Calculated properties

OH-terminated α-cristobalite SiO2(101) with 4.9 OH nm⁻² as single silanols, reaction O-B(OMe)2* + H2O → O-B(OH)(OMe)* + MeOH (co-reactant's ligand exchange; following O-H* + B(OMe)3 → O-B(OMe)2* + MeOH; the grafted B is bonded to one O of the surface), periodic cell with a 1.63 nm² cross section / r²SCAN+rVV10 (remark: charges from the smooth valence density) / QTAIM charge on the reacting B atom at the transition state 2.41 e